Simulation summary

ordered Cd0.6Hg0.4S0.8Te0.2 (Imm2); PET-OMat-S (machine-learned potential); bulk modulus: 47 GPa
ordered Hf0.5Ti0.5Ag5 (I4/mmm), -1% uniaxial strain parallel to [001]; DFT-r2SCAN; unit-cell parameter a: 4.158 Å; cell length c: 24.33 Å; volumetric mass density: 10.30 g cm⁻³; mean nearest-neighbor separation: 2.893 Å; distance from silver to the closest atom in its first coordination shell: 2.878 Å; d_max from Ag to its first coordination shell: 2.940 Å
MnCoLi2 (P4/mmm); PBEsol+DMFT; maximum long-time d-shell magnetic moment in the paramagnetic phase: 3.197 μB; largest instantaneous d-electron local moment: 3.407 μB
MgHfCu4 (F-43m); MS0; volume: 14 A^3/atom
SnClF3 (Cmcm), under 4 GPa pressure; HSE06+D3; lowest ω_opt(Γ) (< 0 if imaginary): 38.26 cm⁻¹
C12H14N4O6Zn (P-1); DD-r²SCANH; calculated E_g^dir: 6.081 eV
Sc2Ni2Zn (Immm), -2.25% (010) biaxial strain, out-of-plane dimension fixed; EV93; near-Fermi-level density of states (DOS, window half-width ≈ 0.2 eV): 0.628 states/eV per atom
TaNiGa (Cmcm), -3% isotropic strain within the (010) plane; DFT-HSE06; calculated band gap: 0.0 eV
Ag2NiAu (P4/mmm), under 6 GPa pressure; DFT-HSE06 (remark: doubtful: the average over energy may be far from the value at the Fermi level itself, and can even change the other way); near-Fermi-level density of states (DOS, window half-width ≈ 0.2 eV): 0.319 states/eV per atom
Ta2Mn (I4/mmm); PET-OMat-S (machine-learned potential) (remark: without LO-TO splitting); highest phonon wavenumber at q = 0 (without LO–TO splitting): 250 cm⁻¹
MnTi2Se4 (C2/m), two-up, one-down spin sequence; AM05; max. atomic spin moment m_s: 3.568 μB; energy difference ΔE with respect to the FM-initialised solution: 24.65 meV per Mn atom
PtIr2NiGe4 (Pm); WC; near-Fermi-level density of states (DOS, window half-width ≈ 0.2 eV): 0.216 states/eV per atom
TiMoCo6 (P4/mmm), ordered P4/mmm structure with 67% unlike-atom pairs; SevenNet-0 (machine-learned potential); energy relative to the ordered Fm-3m structure: 40.09 meV atom⁻¹
ordered CaNiSi0.75Ge0.25 (R3), +3% isotropic strain within the (0001) plane; DFT-r2SCAN; strain perpendicular to the (0001) plane: -2.508 %
Ba4Nb2O9 (P63/m); DFT (LDA) (remark: doubtful: it includes the strain energy of another functional's geometry); formation energy per atom: -3.2 eV/atom
RbBaAs (P-62m); DFT-PBEsol; volumetric mass density: 4.568 g cm⁻³; mean nearest-neighbor separation: 3.375 Å; unit-cell parameter a: 8.681 Å; cell length c: 4.975 Å; average distance from the Rb site to its 12 nearest neighbors: 3.697 Å
ordered AgAl0.5Ga0.5Se2 (I-4), +1.6% isotropic strain within the (001) plane; DFT-r2SCAN; strain perpendicular to the (001) plane: -2.455 %
MgCdZnSe3 (Imm2); DFT-r2SCAN; bulk modulus: 55 GPa
AgLiCdSiS4 (I-4); BLYP; volume: 23 A^3/atom
LiYbCu2P2 (P-3m1); BEEF-vdW (remark: doubtful: differences from other cells or methods may come from unequal k-meshes, smearings or other settings; 4f levels left out); calculated band gap: 0.0 eV
CsSiN (P4/nmm); DFT-PBEsol; harmonic average of the effective mass of holes over crystal directions: 2.055 m₀
K2Mg2SbBi (P4mm); DFT-PBEsol; bulk modulus: 23 GPa
NaHCl2 (Pnnm), +3% uniaxial strain parallel to [010]; DFT-r2SCAN; volume: 21 A^3/atom
Pd2AuAl (P4/mmm); SOGGA; Debye temperature from elastic constants: 294.2 K